* Mg2SnGeP4 in I-4: GGA-PBEsol E_form -0.3 eV/atom
* Hg1 O4 W1 Zn1 in Cc, #9: LDA effective mass of electrons 0.46 m_0
* Al2 Cu2 Se5 Zn1 in Cm, #8: r²SCAN E_form -0.8 eV/atom
* InAlP2 in I-42d, +3% biaxial strain in the (001) plane: r²SCAN (remark: without LO-TO splitting) highest-frequency Γ mode without LO–TO splitting 418 1/cm
* Cu2 Ge1 O4 in Fddd, #70, +2% (110) biaxial strain, out-of-plane dimension fixed: r2SCAN+D3(BJ)-ATM computed lowest direct bandgap 1.508 eV
* Rh2 Zn1 in Fd-3m, #227, lattice fixed to that of MgRh2: LDA (remark: doubtful) D(E) averaged from about 0.2 eV below to about 0.2 eV above E_F 1.186 states/eV per atom
* N2 Ta3 V1 in P3m1, #156: AM05 D(E) averaged from about 0.2 eV below to about 0.2 eV above E_F 0.448 states/eV per atom
* Mg4CdSe5 in R3m: GGA-PBEsol elastic-constant Debye temperature T_D 224.2 K
* ordered W0.5Mo0.5TiC2 in R3m, #160: MACE-MPA-0 (machine-learned potential) lowest zone-centre optic mode frequency (negative when imaginary) -25.33 1/cm
* K2 Mg3 P4 Pb1 in C222, #21: PET-OMat-S (machine-learned potential) lowest zone-centre optic mode frequency (negative when imaginary) 38.23 1/cm
* ordered Hg0.5Zn0.5S0.25Te0.75 in Pm, #6, pressurized to 2 GPa: GGA-PBEsol volume per atom 28 Å³/atom
* Co1 Mo1 Si1 in P-62m, #189: HLE17 (remark: doubtful: the average over energy may be far from the value at the Fermi level itself, and can even change the other way) D(E) averaged from about 0.2 eV below to about 0.2 eV above E_F 1.090 states/eV per atom
* TiTa7 in P4/mmm: HSE06 volume per atom 18 Å³/atom
* Ir2 Pd1 Zn4 in I4/mmm, #139: LDA D(E) averaged from about 0.2 eV below to about 0.2 eV above E_F 0.197 states/eV per atom
* Al1 Na1 S2 in R3m, #160: LAK (remark: doubtful: it includes the strain energy of another functional's geometry) E_form -1.4 eV/atom
* Co1 In4 in Pm-3m, #221: HSE06 (remark: doubtful: it includes the strain energy of another functional's geometry) E_form 0.1 eV/atom